With r2SCAN, we obtain for TaNbCr₄ in F4̄3m, cubic a V/N of 14 Å3/atom.